Simulation summary

[r²SCAN+rVV10] GeOF2 (Cmcm): ΔHf = -2.3 eV atom⁻¹
[r2SCAN] orthorhombic ScMg2 (#63): ΔHf = 0.0 eV atom⁻¹